HSE06 predicts that BaOsO₅ (R32, no. 155) has a computed band gap of 3.17 eV.
HSE06 predicts that uranyl sulphate (P1̄, no. 2) has a computed band gap of 4.36 eV.
HSE06 predicts that Cs₃InI₄ (R3m, no. 160) has a computed band gap of 3.34 eV.
DD-r2SCANH with spin-orbit coupling predicts that Cs2W2O7 (C2/c) has a computed band gap of 8.30 eV.